First-principles data

formula, case, method, remark, lattice thermal conductivity at 300 K (with only the defect's force-constant change) [W/(m K)]
4H-SiC, "Ca_Si, 4H polytype, quasi-cubic (k) Si site, charge +1, 3 unpaired electrons, no free-carrier scattering, 1e20 defects/cm³, averaged over directions", PBEsol (partly with r2SCAN force constants) + T-matrix and Boltzmann transport, "the same calculation in r2SCAN missed its lab check on dopants that give free carriers; the defect's scattering is probably a little low; leaves out scattering by the defect's spin or reorientation; from a small supercell, whose images affect the defect strongly", 153